GeAsSe, neutral germanium-site vacancy (VGe) (site 1 of 2) in a sheet, vs. pure elements, 24 atoms/cell by PBEsol → formation enthalpy 2.17 eV